Simulation summary

InGaZnO4 (amorphous, low density, 5.53 g/cm³), O atom (neighbours Zn at 1.93 Å (which has 4 O), Zn at 1.97 Å (4 O), Zn at 2.00 Å (4 O), Zn at 2.01 Å (5 O); 3.9 Å from the defect) at an O vacancy holding one H (charge -1; as H on metal; the missing O was bonded to 1 In, 2 Ga and 1 Zn; nearest metals Ga at 1.8 Å, In at 2.5 Å, Ga at 2.5 Å, Zn at 2.7 Å and Zn at 2.9 Å) by r2SCAN (remark: such values missed their lab check; a learned potential made the glass; it may ionize in a larger cell; metals trap two of the electrons, and in HSE06 such forms are almost never as stable as charge +1; includes a lasting rearrangement of the glass; the sign means little, as η is near 1) -> ¹⁷O quadrupolar coupling constant C_Q -1.77 MHz, EFG tensor asymmetry 0.84